formula	space group	case	functional	result
TaP	I41md	+1.6% biaxial strain in the (001) plane, other dimensions held	r²SCAN	energy relative to the unstrained cell 13.00 meV/atom; mean in-plane stress, positive in tension 7.995 GPa
CoCuIn3	P3m1	+3% biaxial strain in the (11-20) plane, other dimensions held	SevenNet-0 (machine-learned potential)	energy relative to the unstrained cell 18.03 meV/atom; mean in-plane stress, positive in tension 4.601 GPa
Mg5ZnTe6	P-31m	+2% uniaxial strain along [0001], other dimensions held	SG4	energy relative to the unstrained cell 2.957 meV/atom; uniaxial stress, positive in tension 1.818 GPa
rock-salt CsF	Fm-3m	+2.25% biaxial strain in the (001) plane	PET-MAD-S 1.6 (machine-learned potential)	energy relative to the unstrained cell 4.379 meV/atom; mean in-plane stress, positive in tension 1.066 GPa
Al5 N2 P2 Sb1	R3m, rhombohedral	uniaxial ε_[11-20] = +2.25%, ε⊥ = 0	GGA-PBEsol	energy relative to the unstrained cell 3.910 meV/atom; uniaxial stress, positive in tension 3.067 GPa
L12 Pd3Sn	-	+0.75% biaxial strain parallel to (111)	r²SCAN	energy relative to the unstrained cell 1.508 meV/atom; mean in-plane stress, positive in tension 1.973 GPa
KNbO3	Amm2	+1.6% biaxial strain in the (010) plane	PET-OMat-S+D3(BJ) (machine-learned potential)	energy relative to the unstrained cell 6.248 meV/atom; mean in-plane stress, positive in tension 4.537 GPa
SrCaGe2Se4	P2/m	+2.4% biaxial strain in the (001) plane, other dimensions held	PET-OMat-S (machine-learned potential)	energy relative to the unstrained cell 9.877 meV/atom; mean in-plane stress, positive in tension 2.394 GPa
Cs1 H2 I1	Pmmn, orthorhombic	+2.4% biaxial strain parallel to (001)	mBEEF	energy relative to the unstrained cell 1.210 meV/atom; mean in-plane stress, positive in tension 0.270 GPa
NbAs2	C2/m	-1.5% biaxial strain in the (100) plane	r²SCAN	energy relative to the unstrained cell 6.971 meV/atom; mean in-plane stress, positive in tension -4.137 GPa
Na2CsNbO4	I-42m	-2% biaxial strain in the (001) plane	r²SCAN+D3(BJ)	energy relative to the unstrained cell 4.454 meV/atom; mean in-plane stress, positive in tension -2.051 GPa
B2 AuMg	Pm-3m, cubic	+1.5% biaxial strain parallel to (001)	MACE-MPA-0 (machine-learned potential)	energy relative to the unstrained cell 1.582 meV/atom; mean in-plane stress, positive in tension 0.940 GPa
spinel CdIn2O4	Fd-3m	-0.5% uniaxial strain along [001]	PET-OMat-S (machine-learned potential)	energy relative to the unstrained cell 0.101 meV/atom; uniaxial stress, positive in tension -0.435 GPa
Mg2V2O7 (magnesium pyrovanadate)	P-1, triclinic	ε_[100] = +0.8%, uniaxial	GGA-PBEsol	energy relative to the unstrained cell 0.261 meV/atom; uniaxial stress, positive in tension 0.853 GPa
Au3 Cu1	Pm-3m, cubic	+1% biaxial strain parallel to (110)	HSE06	energy relative to the unstrained cell 1.067 meV/atom; mean in-plane stress, positive in tension 1.414 GPa
rhombohedral graphite (carbon)	R-3m, rhombohedral	ε_[11-20] = +2%, uniaxial	rVV10	energy relative to the unstrained cell 10.84 meV/atom; uniaxial stress, positive in tension 19.15 GPa
Ba3As2P4N8O6	P-1	+1.2% uniaxial strain along [001]	r²SCAN	energy relative to the unstrained cell 0.982 meV/atom; uniaxial stress, positive in tension 1.892 GPa
As2 Ca1 La1 Pd2	P-3m1, trigonal	ε_[11-20] = +3.6%, uniaxial	PET-OMat-S (machine-learned potential)	energy relative to the unstrained cell 7.685 meV/atom; uniaxial stress, positive in tension 3.300 GPa
Be1 Br1 Cl2 Cs1	Cc, monoclinic	ε_[100] = +2.4%, uniaxial	r²SCAN+D3(BJ)	energy relative to the unstrained cell 1.201 meV/atom; uniaxial stress, positive in tension 0.526 GPa
Cs1 F4 Tl1 Zn1	I4mm, tetragonal	ε_[001] = +2%, uniaxial	SevenNet-0 (machine-learned potential)	energy relative to the unstrained cell 0.560 meV/atom; uniaxial stress, positive in tension 0.452 GPa
KAlSiO4	I-4	+1.2% biaxial strain in the (110) plane	r²SCAN	energy relative to the unstrained cell 1.508 meV/atom; mean in-plane stress, positive in tension 1.307 GPa
rhombohedral BTO	R3m, rhombohedral	(11-20)-plane biaxial strain: +1.6%, cell clamped out of plane	TPSS	energy relative to the unstrained cell 4.957 meV/atom; mean in-plane stress, positive in tension 4.479 GPa
brownmillerite Sr2In2O5	-	ε_[100] = +0.8%, uniaxial	SG4	energy relative to the unstrained cell 0.233 meV/atom; uniaxial stress, positive in tension 0.807 GPa
Ga2 Na2 O2 S1 Se1	Pm, monoclinic	+1% biaxial strain parallel to (001)	r²SCAN	energy relative to the unstrained cell 1.148 meV/atom; mean in-plane stress, positive in tension 0.954 GPa
In1 N1 Ti3	Pm-3m, cubic	uniaxial ε_[001] = +4.5%, ε⊥ = 0	MACE-MPA-0 (machine-learned potential)	energy relative to the unstrained cell 17.53 meV/atom; uniaxial stress, positive in tension 8.117 GPa
Au2 Br4 Cs1 Rb5	C2/m, monoclinic	-1% biaxial strain parallel to (001)	GGA-PBEsol	energy relative to the unstrained cell 0.387 meV/atom; mean in-plane stress, positive in tension -0.151 GPa
S3 Se3 Sn2 Zr1	P3m1, trigonal	ε_[11-20] = +0.75%, uniaxial	rVV10	energy relative to the unstrained cell 0.416 meV/atom; uniaxial stress, positive in tension 0.704 GPa
cubic magnesium silicide	-	+1.5% biaxial strain parallel to (110)	PBEsol+D3(BJ)	energy relative to the unstrained cell 3.995 meV/atom; mean in-plane stress, positive in tension 2.047 GPa
As5 Ga2 In3	R3m, rhombohedral	-1.5% biaxial strain parallel to (0001)	LDA	energy relative to the unstrained cell 4.779 meV/atom; mean in-plane stress, positive in tension -2.057 GPa
Bi2 Na1 O6 Ta1	R3, rhombohedral	(10-10)-plane biaxial strain: +3%, cell clamped out of plane	GGA-PBEsol	energy relative to the unstrained cell 10.54 meV/atom; mean in-plane stress, positive in tension 3.591 GPa
ZnAl2Se4 (zinc aluminum selenide)	I-42m, tetragonal	(110)-plane biaxial strain: +2%, cell clamped out of plane	GGA-PBEsol	energy relative to the unstrained cell 6.149 meV/atom; mean in-plane stress, positive in tension 2.010 GPa
La1 Na1 Se4 Sr2	P2/m, monoclinic	-1.5% biaxial strain parallel to (001)	GGA-PBEsol	energy relative to the unstrained cell 3.057 meV/atom; mean in-plane stress, positive in tension -1.163 GPa